LiBaIrF6 in P312 was studied in r²SCAN, where its volume per atom equals 15.5 Å³/atom.